First-principles data

- AgCuZn2 (space group No. 123): DFT (PBEsol) N(E) within ~0.2 eV of EF 0.230 states/eV per atom, avg. Fermi velocity vF 12.25 10⁵ m/s
- NiAg2Cu4 (space group I4mm): DFT (LDA) N(E) within ~0.2 eV of EF 0.352 states/eV per atom
- Ta3C2 (space group No. 194): SCAN (remark: doubtful: the k-mesh, or the interpolation on it, may be too coarse) N(E) within ~0.2 eV of EF 0.546 states/eV per atom
- Mo3Ni2Al4 (space group No. 21): DFT (PBEsol) N(E) within ~0.2 eV of EF 0.816 states/eV per atom
- TeN2 (space group P63/mmc), on the lattice of WN2: DFT (PBEsol) N(E) within ~0.2 eV of EF 0.281 states/eV per atom
- PtZnSi (space group No. 216): optB88-vdW N(E) within ~0.2 eV of EF 0.392 states/eV per atom, avg. Fermi velocity vF 10.05 10⁵ m/s
- Rh2Cu (space group No. 140), (100) biaxial strain, ε = +1%: DFT (LDA) N(E) within ~0.2 eV of EF 1.783 states/eV per atom, near-EF spin polarization 2.81 %, highest spin moment of any atom 0.621 μB
- Co2HfSi2 (space group No. 139), (001) biaxial strain, ε = -4.5%: RPBE+SOC N(E) within ~0.2 eV of EF 0.477 states/eV per atom
- Pd4GePb (space group No. 187): PBE+rVV10L N(E) within ~0.2 eV of EF 0.511 states/eV per atom
- Ag2In2Si (space group Cm): AM05 (remark: doubtful: the k-mesh, or the interpolation on it, may be too coarse) N(E) within ~0.2 eV of EF 0.364 states/eV per atom
- Ti3IrSi4 (space group No. 6), uniaxial [100] strain of -2.25%: DFT (PBEsol) N(E) within ~0.2 eV of EF 0.624 states/eV per atom
- L10 PdMn (space group P4/mmm): LDA (VWN) (remark: not the ground state) N(E) within ~0.2 eV of EF 0.530 states/eV per atom, avg. Fermi velocity vF 5.537 10⁵ m/s, near-EF spin polarization -43.80 %, highest spin moment of any atom 3.830 μB; vs measured: PdMn (CuAuI type, P4/mmm): ordered moment = 4.4 μB (for Mn, 298 K, neutron diffraction)
- Ag2CuSn (space group No. 25): PBE+D3(BJ) N(E) within ~0.2 eV of EF 0.277 states/eV per atom
- CsCl-type LuIr, (001) biaxial strain, ε = +0.5%: DFT (r2SCAN) (remark: doubtful) N(E) within ~0.2 eV of EF 0.184 states/eV per atom, avg. Fermi velocity vF 2.351 10⁵ m/s
- SnHgSeTe (space group Pm), +1.6% biaxial strain in the (100) plane: vdW-DF (remark: doubtful: the k-mesh, or the interpolation on it, may be too coarse) N(E) within ~0.2 eV of EF 0.372 states/eV per atom
- TaW4Nb3 (space group Cmmm): AM05 N(E) within ~0.2 eV of EF 0.664 states/eV per atom
- ScP2S4I (space group No. 123), under an applied pressure of 3 GPa: DFT (r2SCAN) N(E) within ~0.2 eV of EF 0.252 states/eV per atom
- LiMg2Ga (space group Fm-3m): PBE+D3 N(E) within ~0.2 eV of EF 0.279 states/eV per atom, avg. Fermi velocity vF 6.845 10⁵ m/s
- Hf4ZrN5 (space group No. 166), under an applied pressure of 9 GPa: rev-vdW-DF2 N(E) within ~0.2 eV of EF 0.288 states/eV per atom
- NaAu5 (space group P6/mmm): SCAN N(E) within ~0.2 eV of EF 0.189 states/eV per atom
- InGaAs2 (space group No. 166), lattice fixed to that of InGaSb2: DFT (LDA) N(E) within ~0.2 eV of EF 0.734 states/eV per atom, avg. Fermi velocity vF 6.586 10⁵ m/s
- Hf2VN3 (space group No. 139): DFT (PBE) (remark: doubtful) N(E) within ~0.2 eV of EF 0.442 states/eV per atom
- Sr2RuNbO6 (space group P4/mmm), at 1.5 GPa: DFT (PBEsol) N(E) within ~0.2 eV of EF 0.305 states/eV per atom, near-EF spin polarization 3.72 %, highest spin moment of any atom 0.071 μB
- GaNbS4 (space group No. 166): WC N(E) within ~0.2 eV of EF 0.402 states/eV per atom